Q: What does GGA-PBE give for InGaSb2 (P3m1)?
A: The volume is 33.3 Å³ per atom.

Task: estimate the SevenNet-0 (machine-learned potential) result for tetragonal NaPbAs (P4_2/mmc).
Answer: formation energy -0.09 eV per atom

Q: What does LDA give for trigonal Hf3S5Se (P3m1)?
A: The electron effective mass is 0.51 electron masses.

Q: What does GGA-PBEsol give for tetragonal GdMn2AlAs (I4mm)?
A: The density of states within about 0.2 eV of the Fermi level is 0.680 states/eV per atom, the spin polarisation near the Fermi level is -17.86 % and the largest spin moment on one atom is 6.747 μB.

Q: What does PBE+D3(BJ) give for orthorhombic NbW2MoS8 (Pmm2)?
A: The volume is 17.6 Å³ per atom.

Task: estimate the GGA-PBE result for Fe4SbAs (F-43m).
Answer: largest spin moment on one atom 2.550 μB

Task: estimate the GGA-PBE result for Cs2TlPb3I9 (P-3m1).
Answer: lowest optical phonon at the zone centre (negative if imaginary) -32.66 cm⁻¹

Task: estimate the GGA-PBEsol result for cubic K2WCl6 (Fm-3m).
Answer: volume 25.0 Å³ per atom